DFT results

Crystal  System  Functional  Remark  Result
W(110), with half a layer of O in threefold hollows (2×1)  reaction Hf(NMe2)4 → C8H23HfN4* + H* (by C-H scission, on the surface's metal atoms; Hf(NMe2)4 = tetrakis(dimethylamido)hafnium) at a full inhibitor layer of aniline (bound by aniline → C6H6N* + ½ H2; 3.5 per nm²), less one molecule per cell,, 1.70 nm² cell, gas at 10 Pa  transition-state theory on r2SCAN+rVV10  not checked against measurements; a product has no bond to the surface, and might desorb; assumes that the H is carried off; with estimated vibrations  log10 of the net rate per site in s⁻¹, ignoring competing reactions (150 °C) 0.2; log10 of the net rate per site in s⁻¹, ignoring competing reactions (250 °C) -1.2; log10 of the net rate per site in s⁻¹, ignoring competing reactions (350 °C) -2.2
bare (0001) face of ruthenium  reaction [C4H9S]* + Al(iBu)3 → iBu* + [C4H9S]Al(iBu)2 (Al(iBu)3 = triisobutylaluminium) at a full inhibitor layer of butanethiol (bound by BuSH → C4H9S* + ½ H2; 5.7 per nm²), 10 Pa gas pressure, 1.57 nm² cell  transition-state theory on optB88-vdW//r2SCAN+rVV10  not checked against measurements; a surface atom is drawn up, over an unknown barrier; an inhibitor lifts off the surface, over an unknown barrier; from a constrained structure, not a true saddle; with estimated vibrations  log10 of the rate constant of the reaction from the adsorbed state in s⁻¹ (250 °C) -34.7
amorphous HfO$_{2}$ with 6.7×10¹⁴ OH/cm²  reaction [C6H6N]* + HfCp(OMe)3 → OMe* + [C6H6N]Hf(C5H5)(OMe)2 (HfCp(OMe)3 = (cyclopentadienyl)trimethoxohafnium) at a full inhibitor layer of aniline (bound by aniline + OH* → C6H6N* + H2O; 4.2 per nm²), less one molecule per cell,, surface cell area 1.19 nm²  r2SCAN+rVV10  not checked against measurements; from a constrained structure, not a true saddle; one patch of a glass that a learned potential made; the products lie above the transition state  transition-state energy (relative to the separated reactants) -0.13 eV
TiN(111) whose next N layer is entirely O, with one O in three carrying H, and with the surface product of O-H* + MoOF$_{4}$ → O-MoOF$_{3}$* + HF  reaction MoOF3* + H2 → MoHF3(OH)*, 10 Pa gas pressure, 0.93 nm² cell  transition-state theory on rev-vdW-DF2//r2SCAN+rVV10  not checked against measurements; with estimated vibrations  log10 of the rate constant of the reaction from the adsorbed state in s⁻¹ (250 °C) -6.4
amorphous SiO$_{2}$ with 4.1×10¹⁴ OH/cm²  reaction O-H* + Mn(iPr-amd)2 → O-Mn(iPr-amd)* + HiPr-amd (Mn(iPr-amd)2 = bis(N,N'-diisopropylacetamidinato)manganese), 10 Pa gas pressure, 1.45 nm² cell  transition-state theory on HSE06-D3(BJ)//r2SCAN+rVV10  r2SCAN+rVV10 missed its lab check on sticking probabilities; an upper limit; no saddle was found; one patch of a glass that a learned potential made; the slab has a lower form  log10 of the net rate per site in s⁻¹, ignoring competing reactions (150 °C) 4.1; log10 of the net rate per site in s⁻¹, ignoring competing reactions (250 °C) 4.1; log10 of the net rate per site in s⁻¹, ignoring competing reactions (350 °C) 4.1; log10 of the net rate per site in s⁻¹, ignoring competing reactions (450 °C) 4.0
bare (100) face of copper  reaction Ru(tmm)(CO)3 → Ru(tmm)(CO)2* + CO* (Ru(tmm)(CO)3 = tricarbonyl(trimethylenemethane)ruthenium) at a full inhibitor layer of butanethiol (bound by BuSH → C4H9S* + ½ H2; 5.9 per nm²), 10 Pa gas pressure, 1.01 nm² cell  transition-state theory on rev-vdW-DF2//r2SCAN+rVV10  not checked against measurements; a higher saddle may lie on the way; a surface atom is drawn up, over an unknown barrier; an unconfirmed saddle; with estimated vibrations  Arrhenius activation energy of the reaction from the adsorbed state (250 °C) 2.83 eV; log10 of the rate constant of the reaction from the adsorbed state in s⁻¹ (250 °C) -14.5; log10 of the forward rate per site in s⁻¹, ignoring the reverse reaction (250 °C) -26.2
Mo(110), with half a layer of O in threefold hollows (2×1)  reaction Ru(tmm)(CO)3 → Ru(tmm)(CO)2* + CO* (Ru(tmm)(CO)3 = tricarbonyl(trimethylenemethane)ruthenium) at a full inhibitor layer of butanethiol (bound by BuSH → C4H9S* + ½ H2; 5.0 per nm²), 1.82 nm² cell  rev-vdW-DF2//r2SCAN+rVV10  not checked against measurements  reaction energy (from the separated reactants to the adsorbed products) 1.13 eV
amorphous Al2O3 with 7.2 OH per nm²  reaction O-H* + GaCl3 → O-GaCl2* + HCl at a full inhibitor layer of aniline (bound by aniline + OH* → C6H6N* + H2O; 4.5 per nm²), less one molecule per cell,, 1.11 nm² cell, gas at 10 Pa  transition-state theory on ωB97M-V//r2SCAN+rVV10  not checked against measurements; one patch of a glass that a learned potential made; the slab has a lower form; with estimated vibrations  log10 of the net rate per site in s⁻¹, ignoring competing reactions (150 °C) 3.3; log10 of the net rate per site in s⁻¹, ignoring competing reactions (250 °C) 3.3; log10 of the net rate per site in s⁻¹, ignoring competing reactions (350 °C) 2.6
hydroxylated (0001) face of hexagonal La$_{2}$O$_{3}$ at an areal OH density of 10.0 nm⁻²  reaction MoF6 → MoF5* + F*, surface cell area 1.20 nm²  optB88-vdW//r2SCAN+rVV10  not checked against measurements; other bonds change too; the slab has a lower form; the surface has many forms, and lower ones may exist  reaction energy (from the separated reactants to the adsorbed products) -3.18 eV
Si$_{0.5}$Ge$_{0.5}$(100)-(2×1) with the dangling bond of each dimer atom saturated by one H  reaction Ge-H* + SiH3Cl → Ge-SiH3* + HCl, surface cell area 1.22 nm²  optB88-vdW//r2SCAN+rVV10  r2SCAN+rVV10 missed its lab check on barriers; one random arrangement of the alloy  activation barrier (from the adsorbed state) 1.58 eV; transition-state energy (relative to the separated reactants) 1.23 eV